epsilon-GaTe (P-6m2) by r2SCAN+rVV10 and r2SCAN (remark: signs depend on the cell's orientation) => piezoelectric tensor component e$_{22}$ 0.11 C/m2
F$_2$O$_4$RbSSb (Pna2$_1$, no. 33) by r²SCAN (remark: signs depend on the cell's orientation) => piezoelectric tensor component e$_{15}$ 0.12 C/m2, piezoelectric tensor component e$_{24}$ -0.25 C/m2, piezoelectric tensor component e$_{31}$ 0.14 C/m2, piezoelectric tensor component e$_{32}$ 0.00 C/m2, piezoelectric tensor component e$_{33}$ 0.13 C/m2
lithium thioantimonite (Pna2$_1$, no. 33) by r²SCAN (remark: signs depend on the cell's orientation) => piezoelectric tensor component e$_{15}$ 0.02 C/m2, piezoelectric tensor component e$_{24}$ -0.10 C/m2, piezoelectric tensor component e$_{31}$ 0.17 C/m2, piezoelectric tensor component e$_{32}$ -0.09 C/m2, piezoelectric tensor component e$_{33}$ -0.28 C/m2
La13Gd3O24 (C2) by r2SCAN and HSE06 (remark: signs depend on the cell's orientation) => piezoelectric tensor component e$_{14}$ 0.00 C/m2, piezoelectric tensor component e$_{16}$ -0.01 C/m2, piezoelectric tensor component e$_{21}$ -0.04 C/m2, piezoelectric tensor component e$_{22}$ -0.05 C/m2, piezoelectric tensor component e$_{23}$ -0.07 C/m2, piezoelectric tensor component e$_{25}$ 0.00 C/m2
CaP (P-6m2) by r²SCAN (remark: signs depend on the cell's orientation) => piezoelectric tensor component e$_{22}$ -0.27 C/m2
AlAsGa$_2$Se$_3$ (Cm, no. 8) by r2SCAN+rVV10 and r2SCAN (remark: signs depend on the cell's orientation) => piezoelectric tensor component e$_{31}$ 0.06 C/m2, piezoelectric tensor component e$_{32}$ 0.10 C/m2, piezoelectric tensor component e$_{33}$ 0.01 C/m2, piezoelectric tensor component e$_{35}$ -0.01 C/m2
O$_{24}$P$_6$Sn$_3$W (R3, no. 146) by r²SCAN (remark: signs depend on the cell's orientation) => piezoelectric tensor component e$_{11}$ -0.01 C/m2, piezoelectric tensor component e$_{14}$ -0.08 C/m2, piezoelectric tensor component e$_{15}$ 0.19 C/m2, piezoelectric tensor component e$_{22}$ 0.10 C/m2, piezoelectric tensor component e$_{31}$ 0.05 C/m2, piezoelectric tensor component e$_{33}$ 0.00 C/m2
N$_2$O$_5$Zr$_4$ (I4cm, no. 108) by r²SCAN (remark: signs depend on the cell's orientation) => piezoelectric tensor component e$_{15}$ 0.21 C/m2, piezoelectric tensor component e$_{31}$ 0.11 C/m2, piezoelectric tensor component e$_{33}$ -0.01 C/m2
AsBaSe$_2$ (C2, no. 5) by r2SCAN+rVV10 and r2SCAN (remark: signs depend on the cell's orientation) => piezoelectric tensor component e$_{34}$ -0.23 C/m2, piezoelectric tensor component e$_{36}$ 0.00 C/m2
Ag$_2$Cu$_2$S$_4$Ti (I$\bar{4}$2m, no. 121) by r²SCAN (remark: signs depend on the cell's orientation) => piezoelectric tensor component e$_{14}$ -0.31 C/m2, piezoelectric tensor component e$_{36}$ -0.06 C/m2
CuDy₃SiSe₇ (P6₃) by r²SCAN (remark: signs depend on the cell's orientation) => piezoelectric tensor component e$_{14}$ -0.08 C/m2, piezoelectric tensor component e$_{15}$ -0.33 C/m2, piezoelectric tensor component e$_{31}$ -0.38 C/m2, piezoelectric tensor component e$_{33}$ 1.57 C/m2
3R beta-copper(I) thiocyanate by r²SCAN (remark: signs depend on the cell's orientation) => piezoelectric tensor component e$_{15}$ 0.02 C/m2, piezoelectric tensor component e$_{22}$ 0.05 C/m2, piezoelectric tensor component e$_{31}$ -0.04 C/m2, piezoelectric tensor component e$_{33}$ -0.07 C/m2
ordered Hg$_{0.2}$Cd$_{0.8}$Se (R3m, no. 160) by r2SCAN+rVV10 and r2SCAN (remark: signs depend on the cell's orientation) => piezoelectric tensor component e$_{15}$ -0.14 C/m2, piezoelectric tensor component e$_{22}$ -0.21 C/m2, piezoelectric tensor component e$_{31}$ -0.14 C/m2, piezoelectric tensor component e$_{33}$ 0.27 C/m2
KLaSe$_4$Si (P2$_1$, no. 4) by r2SCAN+rVV10 and r2SCAN (remark: signs depend on the cell's orientation) => piezoelectric tensor component e$_{34}$ -0.04 C/m2, piezoelectric tensor component e$_{36}$ 0.04 C/m2
CdZn4S5 (P3m1) by r²SCAN (remark: signs depend on the cell's orientation) => piezoelectric tensor component e$_{15}$ -0.15 C/m2, piezoelectric tensor component e$_{22}$ 0.08 C/m2, piezoelectric tensor component e$_{31}$ -0.15 C/m2, piezoelectric tensor component e$_{33}$ 0.20 C/m2
CFO$_3$RbSr (P$\bar{6}$m2, no. 187) by r²SCAN (remark: signs depend on the cell's orientation) => piezoelectric tensor component e$_{22}$ -0.06 C/m2
ordered Mg$_{0.5}$Hg$_{0.5}$Te (I$\bar{4}$2d, no. 122) by r2SCAN+rVV10 and r2SCAN (remark: signs depend on the cell's orientation) => piezoelectric tensor component e$_{14}$ 0.11 C/m2, piezoelectric tensor component e$_{36}$ 0.08 C/m2
Ag2TeSe2S (Cc) by r2SCAN+rVV10 and r2SCAN (remark: signs depend on the cell's orientation) => piezoelectric tensor component e$_{11}$ 0.46 C/m2, piezoelectric tensor component e$_{12}$ -0.06 C/m2, piezoelectric tensor component e$_{13}$ 0.56 C/m2, piezoelectric tensor component e$_{15}$ -0.54 C/m2, piezoelectric tensor component e$_{24}$ -0.47 C/m2, piezoelectric tensor component e$_{26}$ -0.18 C/m2
SrBi5O9 (P1) by r2SCAN+rVV10 and HSE06 (remark: signs depend on the cell's orientation) => piezoelectric tensor component e$_{21}$ -0.42 C/m2, piezoelectric tensor component e$_{22}$ 0.55 C/m2, piezoelectric tensor component e$_{23}$ -0.06 C/m2, piezoelectric tensor component e$_{24}$ 0.54 C/m2, piezoelectric tensor component e$_{25}$ -0.02 C/m2, piezoelectric tensor component e$_{26}$ 0.08 C/m2
GeSiO4 (P3121) by r²SCAN (remark: signs depend on the cell's orientation) => piezoelectric tensor component e$_{11}$ 0.22 C/m2, piezoelectric tensor component e$_{14}$ 0.12 C/m2
CaCu$_2$F$_8$Sr (I$\bar{4}$, no. 82) by r2SCAN and HSE06 (remark: signs depend on the cell's orientation) => piezoelectric tensor component e$_{14}$ 0.01 C/m2, piezoelectric tensor component e$_{15}$ 0.00 C/m2, piezoelectric tensor component e$_{31}$ 0.20 C/m2, piezoelectric tensor component e$_{36}$ -0.17 C/m2
BaCO3 (R3m) by r²SCAN (remark: signs depend on the cell's orientation) => piezoelectric tensor component e$_{15}$ 0.05 C/m2, piezoelectric tensor component e$_{22}$ -0.01 C/m2, piezoelectric tensor component e$_{31}$ -0.27 C/m2, piezoelectric tensor component e$_{33}$ -0.60 C/m2
CaAl2Si6O16 (P1) by r²SCAN (remark: signs depend on the cell's orientation) => piezoelectric tensor component e$_{21}$ -0.18 C/m2, piezoelectric tensor component e$_{22}$ -0.38 C/m2, piezoelectric tensor component e$_{23}$ -0.25 C/m2, piezoelectric tensor component e$_{24}$ 0.01 C/m2, piezoelectric tensor component e$_{25}$ -0.01 C/m2, piezoelectric tensor component e$_{26}$ -0.05 C/m2
Se$_4$SnZn$_2$ (I$\bar{4}$, no. 82) by r2SCAN+rVV10 and r2SCAN (remark: signs depend on the cell's orientation) => piezoelectric tensor component e$_{14}$ -0.15 C/m2, piezoelectric tensor component e$_{15}$ 0.09 C/m2, piezoelectric tensor component e$_{31}$ 0.04 C/m2, piezoelectric tensor component e$_{36}$ -0.19 C/m2
AsO$_3$Y (R3m, no. 160) by r²SCAN (remark: signs depend on the cell's orientation) => piezoelectric tensor component e$_{15}$ -0.32 C/m2, piezoelectric tensor component e$_{22}$ 0.36 C/m2, piezoelectric tensor component e$_{31}$ -0.22 C/m2, piezoelectric tensor component e$_{33}$ 0.13 C/m2
Cu$_2$GeMnS$_4$ (I$\bar{4}$2m, no. 121) by r2SCAN and HSE06 (remark: signs depend on the cell's orientation) => piezoelectric tensor component e$_{14}$ -0.12 C/m2, piezoelectric tensor component e$_{36}$ -0.14 C/m2
half-Heusler NbRhSn by r²SCAN (remark: signs depend on the cell's orientation) => piezoelectric tensor component e$_{14}$ -0.87 C/m2
Zn8Se7S (F-43m) by r²SCAN (remark: signs depend on the cell's orientation) => piezoelectric tensor component e$_{14}$ -0.01 C/m2
Al$_2$O$_7$SiSr$_2$ (P2$_1$, no. 4) by r²SCAN (remark: signs depend on the cell's orientation) => piezoelectric tensor component e$_{34}$ -0.04 C/m2, piezoelectric tensor component e$_{36}$ 0.23 C/m2
C$_2$CaO$_6$Sr (Pmc2$_1$, no. 26) by r²SCAN (remark: signs depend on the cell's orientation) => piezoelectric tensor component e$_{15}$ 0.21 C/m2, piezoelectric tensor component e$_{24}$ 0.10 C/m2, piezoelectric tensor component e$_{31}$ 0.17 C/m2, piezoelectric tensor component e$_{32}$ 0.27 C/m2, piezoelectric tensor component e$_{33}$ -0.14 C/m2
Ca$_2$P$_2$Zn (Cmc2$_1$, no. 36) by r²SCAN (remark: signs depend on the cell's orientation) => piezoelectric tensor component e$_{15}$ -0.04 C/m2, piezoelectric tensor component e$_{24}$ -0.42 C/m2, piezoelectric tensor component e$_{31}$ 0.02 C/m2, piezoelectric tensor component e$_{32}$ -0.64 C/m2, piezoelectric tensor component e$_{33}$ 0.84 C/m2
GaOPSe$_3$ (P1, no. 1) by r²SCAN (remark: signs depend on the cell's orientation) => piezoelectric tensor component e$_{21}$ -0.02 C/m2, piezoelectric tensor component e$_{22}$ 0.02 C/m2, piezoelectric tensor component e$_{23}$ 0.05 C/m2, piezoelectric tensor component e$_{24}$ -0.04 C/m2, piezoelectric tensor component e$_{25}$ -0.01 C/m2, piezoelectric tensor component e$_{26}$ 0.02 C/m2